Within HSE, the complex formed by lutetium at the hafnium position and fluorine at the oxygen position in monoclinic HfO2 (charge +1, spin 1/2, on the O site with 3 Hf at a mean 2.08 Å, about C1 symmetry, nucleus: O with 2 Hf at 2.13 to 2.15 Å and 1 Lu at 2.38 Å, with the most spin) is found to have an isotropic ¹⁷O hyperfine coupling a of -46.3 MHz, an axial ¹⁷O hyperfine coupling b (A∥ = a + 2b) of -113 MHz, a quadrupole coupling eQVzz/h of ¹⁷O of -13.5 MHz, a field-gradient asymmetry η of 0.26, a net spin on the atom (in its Voronoi cell) of 0.752 electrons and a net s spin on the atom (in its PAW sphere) of 0.011 electrons.
Within r2SCAN on HSE06 geometries, C on Al's site next to Ga on Al's site in α-Al2O3 [R-3c] (charge +3, spin 1, about C1 symmetry, nucleus: O with 4 Al at 1.87 to 2.07 Å, 2.44 Å from the atom with the most spin) (remark: in a test radical the isotropic part was over 25% off the all-electron value) is found to have an isotropic ¹⁷O hyperfine coupling a of -15.0 MHz and an axial ¹⁷O hyperfine coupling b (A∥ = a + 2b) of -15.7 MHz.